WC gives PtZn2Au (space group P4/mmm, No. 123) (remark: doubtful: it includes the strain energy of another functional's geometry) a mixing enthalpy with respect to P4/mmm PtAu3 and P4/mmm PtZn3 of -247.8 meV atom⁻¹.